Computed values

r²SCAN gives a symmetric Σ9 (221)[11̄0] tilt boundary with S-for-Ru substitution in RuAl (CsCl prototype) (1.25 at/nm² of solute) (remark: not checked against measurements) a lowest segregation energy relative to the same kind of site in bulk RuAl (negative if bound) of -1.92 eV.